r²SCAN+rVV10 run on CoNb₂TiHf₃Sb₂ in #38 finished: near-Fermi-level density of states (DOS, window half-width ≈ 0.4 eV) = 0.596 states/eV per atom, energy of mixing ΔE_mix (reference states: Hf₃Ti₃CoSb₂ and Hf₃Nb₃CoSb₂, both in space group P-62m) = -2.956 meV/atom
vdW-DF2 run on AlPtNi in #62 finished: near-Fermi-level density of states (DOS, window half-width ≈ 0.4 eV) = 0.546 states/eV per atom
rVV10 run on SnSr₂I₆ in #12 (remark: without LO-TO splitting) finished: highest phonon wavenumber at q = 0 (without LO–TO splitting) = 142 cm-1
DFT-PBEsol run on Ni₂PtLa in #12, neutral vacant lanthanum site (20-fold site), supercell of 36 atoms (remark: doubtful: it relaxed to a cell whose proportions differ from the given one's by over 8%) finished: near-Fermi-level density of states (DOS, window half-width ≈ 0.4 eV) = 0.902 states/eV per atom, spin polarization P close to the Fermi level = -8.07 %, total magnetization of the cell = 2.083 μ_B, max. atomic spin moment ms = 0.162 μ_B
rev-vdW-DF2 run on SrCa8Pd6 in R-3, (0001) surface, 12.0 Å film (remark: doubtful: it includes the strain energy of another functional's geometry) finished: E_surf = 0.58 J/m^2
DFT-PBEsol run on Al₉Ru₂Y₃ in #71, neutral vacant yttrium site (17-fold site), supercell of 42 atoms finished: near-Fermi-level density of states (DOS, window half-width ≈ 0.4 eV) = 0.470 states/eV per atom
DFT-PBEsol run on Bi₂InY in #123, (110)-oriented surface, 11.8 Å thick layer finished: E_surf = 0.52 J/m^2
DFT (r2SCAN) run on ordered Mg₀.₇₅Zn₀.₂₅Au in #123, (110)-oriented surface, 6.9 Å thick layer finished: E_surf = 0.87 J/m^2
DFT (r2SCAN) run on ordered In₀.₅Ga₁.₅NAs in #35, silicon incorporated on the indium sublattice, sublattice concentration 1/4 finished: near-Fermi-level density of states (DOS, window half-width ≈ 0.4 eV) = 0.082 states/eV per atom
SevenNet-0 (machine-learned potential) run on RbCoBiCl6 in P312 finished: bulk modulus B0 = 19 GPa
hybrid DFT (HSE06) run on Mg2Tl in P-62m, (10-10) surface, 21.1 Å film finished: near-Fermi-level density of states (DOS, window half-width ≈ 0.2 eV) = 0.298 states/eV per atom
DFT-PBEsol run on In₃ZrHf₃ in #176 finished: lowest zone-centre optic mode frequency (negative when imaginary) = 69.49 cm-1
hybrid DFT (HSE06) run on Ga₄Al₂NP₃As₂ in #6 (remark: doubtful: it includes the strain energy of another functional's geometry) finished: energy of mixing ΔE_mix (reference states: Ga₆NP₃As₂ and Al₆NP₃As₂, both in space group Pm) = 1.112 meV/atom
DFT (r2SCAN) run on NbVO5 in Pnma, Ir substituting for Nb, 1 in 4 finished: unit cell dimension a = 11.84 Å, cell length b = 5.525 Å, c-axis lattice parameter = 6.917 Å, mean dopant–neighbour distance over the 6 closest atoms = 1.918 Å, volume change per atom = -1.992 %
r²SCAN+rVV10 run on MnCl4 in C2/c, neutral Cl interstitial, 30-atom cell finished: total magnetization of the cell = 19 μ_B, max. atomic spin moment ms = 3.635 μ_B
MACE-MPA-0 (machine-learned potential) run on AuPd₂V in #160, (11-20)-oriented surface, 5.5 Å thick layer finished: E_surf = 1.39 J/m^2
DFT (r2SCAN) run on Ba2SnTeS6 in Pmn21 (remark: doubtful: it includes the strain energy of another functional's geometry) finished: energy of mixing ΔE_mix (reference states: BaTeS₃ and BaSnS₃, both in space group Pnma) = 48.03 meV/atom
DFT-PBEsol run on D024 Pt₃Ti, bismuth incorporated on the platinum sublattice (site 1 of 2), sublattice concentration 1/24 finished: near-Fermi-level density of states (DOS, window half-width ≈ 0.4 eV) = 0.636 states/eV per atom
DFT-PBEsol run on RhLa₂ in #166 (remark: doubtful: it relaxed to a cell whose proportions differ from the given one's by over 8%) finished: Debye characteristic temperature from elastic data = 145.2 K
hybrid DFT (HSE06) run on AuK₂Cs₃As₂ in #166, (11-20)-oriented surface, 11.9 Å thick layer finished: E_vac − E_CBM = 1.59 eV
hybrid DFT (HSE06) run on Cu₆Ag in #71, (110)-oriented surface, 6.3 Å thick layer finished: calculated band gap = 0.00 eV
hybrid DFT (HSE06) run on OsK₂O₂Cl₄ in #139, bromine incorporated on the chlorine sublattice, sublattice concentration 1/16 finished: calculated largest Eg near the Fermi energy = 3.391 eV, calculated E_gap (HOMO-LUMO) = 3.391 eV
GW (G0W0 from HSE06) run on ZrBa₆O₈ in #139, strontium incorporated on the barium sublattice, sublattice concentration 1/12 finished: calculated largest Eg near the Fermi energy = 4.219 eV, calculated E_gap (HOMO-LUMO) = 4.219 eV
PBEsol+DMFT run on GaNi₂AgF₈ in #65, neutral antisite silver on the nickel sublattice, supercell of 24 atoms finished: largest screened d-shell local moment in the paramagnetic phase = 1.942 μ_B, max. instantaneous d moment = 1.956 μ_B